First-principles data

DD-PBE0 on HSE06 geometries predicts that the barium–tin complex ($\mathrm{Ba_{Hf}}$–$\mathrm{Sn_{Hf}}$) in monoclinic HfO$_{2}$ (P2$_{1}$/c) (charge -1, spin 1/2, about C1 symmetry, nucleus: Hf with 8 O at 2.05 to 2.85 Å, 2.14 Å from the atom with the most spin) (remark: the isotropic part lacks core polarization) has an isotropic hyperfine coupling constant of ¹⁷⁷Hf of -10.1 MHz and an axial part (A∥ − A$_{iso}$)/2 of the ¹⁷⁷Hf hyperfine tensor of -0.51 MHz.